triclinic SrPuO2(SeO3)2 (P-1, triclinic) was studied in r²SCAN+U, where its formation energy equals -2.0 eV atom⁻¹.

trigonal IrSF (P3m1, trigonal) was studied in r²SCAN+rVV10, where its formation energy equals -1.0 eV atom⁻¹.

Within r²SCAN, orthorhombic LuNiAl4 (Cmcm, orthorhombic) is found to have a formation energy of -0.6 eV atom⁻¹.

BaW3O9 (Pmma) was studied in r²SCAN+U, where its formation energy equals -2.4 eV atom⁻¹.